First-principles data

With SOGGA, we obtain for the (100) surface plane of O8SrV3 (space group C2/m, no. 12) (film 8.6 angstroms in thickness) a valence band maximum below the vacuum level of 5.08 eV.